Simulation summary

Task: estimate the r²SCAN result for cubic MnO6Se2 (Pa-3, cubic).
Answer: density 4.36 g/cm³, energy above competing phases 8 meV/atom and cohesive energy 4.01 eV/atom

Task: estimate the r²SCAN+rVV10 result for cubic HfRb2Se6U (Fm-3m, cubic) (spin polarisation off).
Answer: volume 29.6 Å³ per atom

Task: estimate the HSE result for rhombohedral AgCl3Ni (R-3, rhombohedral).
Answer: computed least direct gap 3.84 eV

Q: What does HSE give for Ca2Ge (Pnma)?
A: The formation energy is -0.65 eV per atom.

Q: What does r²SCAN+rVV10 give for monoclinic Al2Cl7Cs (C2, monoclinic)?
A: The volume is 28.2 Å³ per atom.

Q: What does r²SCAN give for hexagonal Na3P?
A: The formation energy is -0.47 eV per atom.
When it is measured, the formation enthalpy is -32 kcal/mol (Na3As type).

Q: What does r²SCAN+rVV10 give for Ba2PtTiSe6 (P-3m1)?
A: The volume is 26.0 Å³ per atom.

Q: What does r²SCAN give for tetragonal AsGe2Ni2Y (I4/mmm, tetragonal) (spin polarisation off)?
A: The formation energy is -0.70 eV per atom.